When K10GeP4O16 in P1 is calculated with r²SCAN, the volume is 16.9 Å³/atom.
We ran r2SCAN+D4 on SeOClF in P21 and found that its volume is 19.8 Å³/atom.